First-principles data

r2SCAN run on La2Pd2GeSb (P-6m2) finished: shear modulus = 30.7 GPa, Young's modulus = 82.4 GPa, Poisson ratio = 0.34, density = 7.73 g/cm³, hydrostatic bulk modulus = 83.1 GPa, universal anisotropy index = 0.33
r²SCAN+U shifted to the HSE06 gap run on Cu2CoF6 (Cc) finished: refractive index at 589 nm (at 13° from c) = 1.55, refractive index at 589 nm (at 34° from a) = 1.71, refractive index at 589 nm (along b) = 1.72